Simulation summary

Task: estimate the r²SCAN result for the (11-20) surface plane of LiSbO3 (lithium antimonate) in R-3c, No. 167 (t_film = 5.2 Å).
Answer: ionisation energy 7.4 eV

Q: What does HSE06+D3 give for a sheet of WMoS2Te2 in P2/m (1 layer) (remark: doubtful)?
A: The ionisation energy is 4.8 eV.